Calculated properties

| Crystal | Space group | System | Method | Remark | Result |
|---|---|---|---|---|---|
| ZnSiN2 (zinc silicon nitride) | No. 160 | -2.4% biaxial strain in the (0001) plane | PBEsol | - | lowest optical phonon at the zone centre (negative if imaginary) 159.0 cm⁻¹ |
| Sn4Ge2SeTe5 | No. 156 | -1.5% biaxial strain in the (0001) plane | PBE | - | energy relative to the unstrained cell 3.140 meV/atom; mean in-plane stress, positive in tension -1.058 GPa |
| CuZnS2 | No. 156 | - | PET-MAD-S 1.6 (machine-learned potential) | without LO-TO splitting | highest zone-center phonon frequency 322 cm-1 |
| LiCr2InF8 | No. 97 | -1.2% biaxial strain in the (001) plane | PBE | - | largest spin moment on one atom 3.661 μB; energy relative to the unstrained cell 1.957 meV/atom; mean in-plane stress, positive in tension -1.594 GPa |
| NaSb | No. 227 | - | PBE | - | density of states within about 0.2 eV of the Fermi level 0.576 states/eV per atom |
| rock-salt ytterbium monoselenide | - | - | LDA | - | density of states within about 0.2 eV of the Fermi level 0.684 states/eV per atom; mean Fermi velocity 1.459 10⁵ m/s |
| PbSnSSe | Pmm2 | -1.5% uniaxial strain along [001] | PBEsol | - | energy relative to the unstrained cell 0.907 meV/atom; uniaxial stress, positive in tension -0.662 GPa |
| InGa5P6 | No. 8 | - | r2SCAN+D3(BJ)-ATM | - | volume 20.9 Å³/atom |